DFT results

According to r²SCAN+D3(BJ), C₁₂H₁₁Cl₃CoN₆ in P1̄, no. 2 (pressurized to 0.5 GPa) has a net magnetization of 0.09 μB/atom.